First-principles data

Crystal  Case  Functional  Remark  Result
Hf(MeCp)2Me(OMe) adsorbed on Mo(110), with half a layer of O in threefold hollows (2×1)  coverage 0.55 per nm², intact  r2SCAN+rVV10  at best metastable, as a reacted form is lower in r2SCAN+rVV10  deformation energy of the surface 0.15 eV; deformation energy of the adsorbate 1.36 eV; interaction energy of the deformed adsorbate and surface -3.18 eV; nonlocal dispersion term of the adsorption energy -0.91 eV
SiH4 adsorbed on amorphous SiO2 with 4.1 F per nm²  coverage 0.69 per nm², intact  r2SCAN+rVV10  one small patch, and a learned potential made the glass; the surface is metastable, as it has a lower form  deformation energy of the surface 0.00 eV; deformation energy of the adsorbate 0.00 eV; interaction energy of the deformed adsorbate and surface -0.27 eV; nonlocal dispersion term of the adsorption energy -0.20 eV; zero-point energy change on adsorption 0.04 eV; highest harmonic wavenumber of the adsorbate 2264 cm-1
MeSH adsorbed on Co(0001), with a full layer of H in fcc hollows  coverage 1.19 per nm², intact  r2SCAN+rVV10  -  deformation energy of the surface 0.01 eV; deformation energy of the adsorbate 0.00 eV; interaction energy of the deformed adsorbate and surface -0.32 eV; nonlocal dispersion term of the adsorption energy -0.21 eV; zero-point energy change on adsorption 0.02 eV; highest harmonic wavenumber of the adsorbate 3136 cm-1
N2 adsorbed on bare anatase TiO2(101)  coverage 0.86 per nm², intact  r2SCAN+rVV10  -  deformation energy of the surface 0.03 eV; deformation energy of the adsorbate 0.00 eV; interaction energy of the deformed adsorbate and surface -0.37 eV; nonlocal dispersion term of the adsorption energy -0.12 eV; zero-point energy change on adsorption 0.04 eV; highest harmonic wavenumber of the adsorbate 2439 cm-1